| crystal | space group | functional | magnetization M [μ_B/atom] |
|---|---|---|---|
| NaLaSe2 | R-3m | r2SCAN+rVV10 | 0.00 |
| W2Se3S | P21/m | r2SCAN+rVV10 | 0.00 |
| AuInCl6 | C2 | r2SCAN+rVV10 | 0.00 |
| NaSr3TaO6 | R-3c | r2SCAN | 0.00 |
| NiGeTe | Pca2_1 | r2SCAN | 0.00 |
| PaTc | Pm-3m | PBE | 0.00 |
| LiTlP2S6 | P312 | optB86b-vdW | 0.00 |
| NaVN2 | I-42d | PBEsol | 0.00 |
| CeRuB2 | Pnma | PBE | 0.00 |
| LuAuSn | F-43m | r2SCAN+rVV10 | 0.00 |
| alpha-ZrNI | - | r2SCAN+D4 | 0.00 |
| YHf2W3Re3 | P-3m1 | r2SCAN | 0.00 |